Computed values

| Compound | Case | Functional | Si-Si distance at the transition state (a bond that the reaction forms, shorter of two) [Å] | Si-Si distance at the transition state (a bond that the reaction forms, longer of two) [Å] | Si-Si distance at the transition state (a bond that the reaction breaks) [Å] | Lower limit on ν_i of the TS imaginary mode [cm-1] |
|---|---|---|---|---|---|---|
| otherwise H-terminated Si(001)-(2×1) | reaction Si(SiH3)4(g) → Si(SiH3)3* + SiH3* (dissociative adsorption) at the two atoms of one dimer (bare Si and bare Si), cell area 2.36 nm² | r2SCAN+rVV10 | 2.67 | 2.94 | 2.43 | 255 |